Calculated properties

| formula | symmetry | case | theory | result |
|---|---|---|---|---|
| NiCuAl | Cmcm | - | PET-OMat-S (machine-learned potential) | lowest Γ-point phonon frequency excluding acoustic modes (imaginary reported as negative) 59.29 cm-1 |
| rhombohedral AsI₆Li₂Tl | R-3 | +1% uniaxial strain along [0001] | PBEsol | lowest Γ-point phonon frequency excluding acoustic modes (imaginary reported as negative) 32.57 cm-1; mean high-frequency relative permittivity 6.094; n_avg (long-wavelength limit, mean over directions) 2.469 |
| orthorhombic VMoIrCu intermetallic | Pmmm | - | HSE06 | lowest Γ-point phonon frequency excluding acoustic modes (imaginary reported as negative) 121.5 cm-1 |
| MgSnP2O8 | C2/m | -1% biaxial strain in the (100) plane | r²SCAN | lowest Γ-point phonon frequency excluding acoustic modes (imaginary reported as negative) 160.9 cm-1; mean high-frequency relative permittivity 2.892; n_avg (long-wavelength limit, mean over directions) 1.701 |
| tetragonal BCu₂GaS₄ | I-42m | - | r²SCAN | lowest Γ-point phonon frequency excluding acoustic modes (imaginary reported as negative) 101.2 cm-1 |
| orthorhombic Ta₄Au intermetallic | Fmmm | -2% biaxial strain in the (010) plane | r²SCAN | lowest Γ-point phonon frequency excluding acoustic modes (imaginary reported as negative) 18.27 cm-1 |
| tetragonal titanium vanadium germanide (TiVGe) | I4/mmm | +1% uniaxial strain along [100] | MACE-MPA-0 (machine-learned potential) | lowest Γ-point phonon frequency excluding acoustic modes (imaginary reported as negative) 126.4 cm-1 |
| hexagonal sodium gallium germanide (NaGaGe) | P6₃/mmc | - | PBEsol | lowest Γ-point phonon frequency excluding acoustic modes (imaginary reported as negative) -33.06 cm-1 |